[GGA-PBEsol] ordered BaZn0.5Cd1.5O3 [C2]: formation energy = -1.7 eV atom⁻¹